Computed values

## CrB-type yttrium monosilicide (#63), (011) top surface, current along [100], single crystal with fully diffuse surfaces
r2SCAN + a Boltzmann size-effect model results
remark: not checked against measurements; its bulk resistivity comes from a calculation that missed its lab check
resistivity at 295 K for a film thickness of 5 nm: 164 μΩ-cm
resistivity at 295 K for a film thickness of 10 nm: 118 μΩ-cm
resistivity at 295 K for a film thickness of 20 nm: 94.8 μΩ-cm